Computed values

Q: What does PET-OMat-S (machine-learned potential) give for orthorhombic CoMgF4 (Cmmm)?
A: The average volume per atom is 11.7 Å³ per atom.